First-principles data

(11-20)-oriented trigonal As1 Br1 Cd2 surface in P3m1, no. 156, slab thickness = 9.0 Å; PET-MAD-S 1.6 (machine-learned potential); surface formation energy: 0.22 J/m^2
(100)-oriented epsilon-Ag<sub>3</sub>Sn surface in Pmmn, no. 59, slab thickness = 7.2 Å; LDA; surface formation energy: 0.91 J/m^2
cassiterite (SnO<sub>2</sub>), (001) facet, slab thickness = 6.4 Å; GGA-PBEsol; surface formation energy: 1.83 J/m^2
(110)-oriented orthorhombic Mo1 N1 W1 surface in Imma, no. 74, slab thickness = 4.5 Å; MACE-MPA-0 (machine-learned potential); surface formation energy: 2.30 J/m^2
(11-20)-oriented trigonal Cd1 Mg1 Te2 surface in P3m1, no. 156, slab thickness = 4.6 Å; GGA-PBEsol; surface formation energy: 0.27 J/m^2
(0001)-oriented α-quartz SiO<sub>2</sub> surface in P3<sub>2</sub>21, no. 154, slab thickness = 5.5 Å; PBEsol+D3(BJ) (remark: doubtful: it includes the strain energy of another functional's geometry); surface formation energy: 2.44 J/m^2; vs expt.: SiO2 (quartz, P3121): mean surface energy 0.78 J/m² (powder)
BaYbPBr in R3m, (11-20) surface, 8.9 Å film; r²SCAN (remark: doubtful: it includes the strain energy of another functional's geometry); surface formation energy: 0.66 J/m^2
NbAs in I41md, (100) surface, 3.4 Å film; PET-OMat-S (machine-learned potential); surface formation energy: 1.70 J/m^2
(10-10)-oriented rhombohedral Cd1 Pb1 Te2 surface in R-3m, no. 166, slab thickness = 6.5 Å; r²SCAN (remark: doubtful: it includes the strain energy of another functional's geometry); surface formation energy: 0.27 J/m^2
(11-20)-oriented hexagonal Bi1 In2 surface in P-6m2, no. 187, slab thickness = 8.1 Å; GGA-PBEsol; surface formation energy: 0.40 J/m^2
Ti in P6/mmm, (10-10) surface, 14.5 Å film; GGA-PBE; surface formation energy: 2.41 J/m^2; vs expt.: Ti (phase not stated): mean surface energy 1.69 J/m² (at melting point)
SnGeSeTe in R3m, (11-20) surface, 4.2 Å film; GGA-PBE (remark: doubtful: it includes the strain energy of another functional's geometry); surface formation energy: 0.14 J/m^2
(0001)-oriented alpha-Zr surface, slab thickness = 15.5 Å; ADP (force field); surface formation energy: 0.90 J/m^2; vs expt.: Zr (α (hcp), P63/mmc): mean surface energy 1.9 J/m²
(11-20)-oriented trigonal As1 In3 Sb2 surface in P3m1, no. 156, slab thickness = 9.0 Å; SevenNet-0 (machine-learned potential); surface formation energy: 0.32 J/m^2
(010)-oriented γ-Y<sub>2</sub>Si<sub>2</sub>O<sub>7</sub> surface, slab thickness = 5.4 Å; AM05 (remark: doubtful: it includes the strain energy of another functional's geometry); surface formation energy: 1.17 J/m^2
TiN in P63/mmc, (10-10) surface, 10.1 Å film; r²SCAN (remark: doubtful: it includes the strain energy of another functional's geometry); surface formation energy: 2.33 J/m^2